Computed values

When NiV2O6 (nickel metavanadate) (Amm2) is calculated with HSE, the lattice parameter a is 5.132 Å, the lattice parameter b is 5.440 Å, the cell length c is 9.325 Å, the calculated density is 3.273 g/cm3, the average distance from each atom to its closest neighbor is 1.736 Å and the minimum atomic pair distance r_min is 1.549 Å. We ran r²SCAN on Os at the Fe position (Os_Fe) in LiNbFeSn (F-43m) (1 in 8) and found that its lattice parameter a is 6.149 Å, its average distance from the dopant site to its 8 nearest neighbors is 2.721 Å and its lattice volume change on a per-atom basis is 1.449 %. We ran r²SCAN on Te at the S position (Te_S) (site 3 of 3) in SrAg2GeS3Se (P1) (1 in 12) and found that its lattice parameter a is 6.260 Å, its lattice parameter b is 6.270 Å, its cell length c is 6.344 Å, its average distance from the dopant site to its 3 nearest neighbors is 2.686 Å and its lattice volume change on a per-atom basis is 2.445 %. We ran r²SCAN on V substituting for Zn in chalcopyrite ZnSnAs2 (I-42d) (1 in 8) and found that its lattice parameter a is 5.889 Å, its cell length c is 11.76 Å, its average distance from the dopant site to its 4 nearest neighbors is 2.477 Å and its lattice volume change on a per-atom basis is 0.748 %. When Sb at the S position (Sb_S) (site 2 of 4) in RbVP2S7 (C2) (1 in 28) is calculated with r²SCAN, the lattice parameter a is 8.649 Å, the lattice parameter b is 9.830 Å, the cell length c is 6.642 Å, the mean dopant–nearest-neighbour distance is 2.501 Å and the lattice volume change on a per-atom basis is 2.462 %. We ran r²SCAN on Ga substituting for Sn in BaIn2Ir4Sn4 (I-42m) (1 in 12) and found that its lattice parameter a is 7.113 Å, its cell length c is 9.586 Å, its average distance from the dopant site to its 4 nearest neighbors is 2.600 Å and its lattice volume change on a per-atom basis is -0.865 %. We ran GGA-PBEsol on O at the N position (O_N) (site 3 of 6) in ScAl2B3N6 (Cm) (16.7% O) and found that its lattice parameter a is 11.09 Å, its lattice parameter b is 2.804 Å, its cell length c is 6.877 Å, its average distance from the dopant site to its 2 nearest neighbors is 1.622 Å and its lattice volume change on a per-atom basis is 1.213 %. We ran r²SCAN on MgYAlGe2 (P3m1) and found that its lattice parameter a is 4.264 Å, its cell length c is 6.910 Å, its calculated density is 4.356 g/cm3, its average distance from each atom to its closest neighbor is 2.677 Å and its minimum atomic pair distance r_min is 2.592 Å. We ran r²SCAN on F at the Cl position (F_Cl) (2-fold site) in K2NaIrCl6 (I4/m) (1 in 18) and found that its lattice parameter a is 6.982 Å, its cell length c is 10.09 Å, its mean dopant–nearest-neighbour distance is 2.067 Å and its lattice volume change on a per-atom basis is -1.755 %. We ran r²SCAN on Zr at the Ca position (Zr_Ca) (next to 6 Ga and 2 Ni) in Ca3NiGa3 (P-1) (1 in 12) and found that its lattice parameter a is 4.106 Å, its lattice parameter b is 5.883 Å, its cell length c is 14.03 Å, its average distance from the dopant site to its 8 nearest neighbors is 2.941 Å and its lattice volume change on a per-atom basis is -2.535 %. We ran GGA-PBEsol on MnCoB2 (Pmc2_1) and found that its lattice parameter a is 2.998 Å, its lattice parameter b is 3.952 Å and its cell length c is 5.276 Å. We ran r²SCAN on Au2InSn (Pmmn) and found that its lattice parameter a is 4.296 Å, its lattice parameter b is 5.646 Å, its cell length c is 7.416 Å, its calculated density is 11.59 g/cm3, its average distance from each atom to its closest neighbor is 2.823 Å and its minimum atomic pair distance r_min is 2.803 Å. We ran r²SCAN on Mg at the Pt position (Mg_Pt) in Pt2B (P6_3/mmc) (1 in 16) and found that its lattice parameter a is 2.953 Å, its cell length c is 10.27 Å, its average distance from the dopant site to its 3 nearest neighbors is 2.533 Å and its lattice volume change on a per-atom basis is 1.099 %. We ran r²SCAN on Y23ScPd4Ni4 (Pm) and found that its lattice parameter a is 9.431 Å, its lattice parameter b is 9.717 Å and its cell length c is 9.471 Å. When I at the S position (I_S) (next to 1 Bi and 2 Sc) in ScBi2S4Cl (C2/m) (1 in 12) is calculated with r²SCAN, the lattice parameter a is 12.81 Å, the lattice parameter b is 3.982 Å, the average distance from the dopant site to its 3 nearest neighbors is 3.091 Å and the lattice volume change on a per-atom basis is 4.586 %. When Ge at the Sb position (Ge_Sb) in ordered AlAs0.75Sb0.25 (I2_12_12_1) (1 in 4) is calculated with r²SCAN, the lattice parameter a is 5.754 Å, the lattice parameter b is 5.770 Å, the cell length c is 23.24 Å, the average distance from the dopant site to its 4 nearest neighbors is 2.472 Å and the lattice volume change on a per-atom basis is -1.202 %. We ran r²SCAN on Hf at the Lu position (Hf_Lu) in Lu2Ti2O7 (lutetium titanate) (C2/m) (1 in 6) and found that its lattice parameter a is 6.540 Å, its lattice parameter b is 9.177 Å, its cell length c is 5.238 Å, its average distance from the dopant site to its 6 nearest neighbors is 2.101 Å and its lattice volume change on a per-atom basis is -0.935 %. When C at the B position (C_B) in Y2Ir4RhB4 (Fmmm) (8.33% C) is calculated with r²SCAN, the lattice parameter a is 5.474 Å, the lattice parameter b is 9.721 Å, the cell length c is 11.30 Å, the average distance from the dopant site to its 5 nearest neighbors is 2.124 Å and the lattice volume change on a per-atom basis is -0.289 %. When Pd4SiP (Fddd) is calculated with r²SCAN, the lattice parameter a is 7.972 Å, the lattice parameter b is 8.007 Å and the cell length c is 11.56 Å. We ran r²SCAN on Mn at the Fe position (Mn_Fe) in SrLaFeSnO6 (Pc) (1 in 4) (remark: not the ground state) and found that its lattice parameter a is 5.654 Å, its lattice parameter b is 5.704 Å, its cell length c is 9.740 Å, its average distance from the dopant site to its 6 nearest neighbors is 2.023 Å and its lattice volume change on a per-atom basis is -0.082 %. We ran r²SCAN on F at the N position (F_N) (site 4 of 4) in ordered Hf0.125Zr0.875N (C2/m) (1 in 24) and found that its lattice parameter a is 5.626 Å, its lattice parameter b is 3.247 Å, its cell length c is 21.29 Å, its average distance from the dopant site to its 6 nearest neighbors is 2.492 Å and its lattice volume change on a per-atom basis is 0.855 %. When Pb substituting for Ta in 2H-TaSe2 (P63/mmc) (25% Pb) is calculated with r2SCAN+D3(BJ), the lattice parameter a is 3.482 Å, the cell length c is 13.35 Å, the average distance from the dopant site to its 6 nearest neighbors is 2.897 Å and the lattice volume change on a per-atom basis is 4.996 %. We ran r²SCAN on Pd at the Cu position (Pd_Cu) (next to 6 Al and 6 Cu) in Ag2Cu2Al3 (R3m) (1 in 8) and found that its lattice parameter a is 2.837 Å, its cell length c is 45.17 Å, its average distance from the dopant site to its 12 nearest neighbors is 2.719 Å and its lattice volume change on a per-atom basis is 0.423 %. When BaLaTi2O5 (P4/mmm) is calculated with r²SCAN, the lattice parameter a is 3.979 Å and the cell length c is 7.677 Å.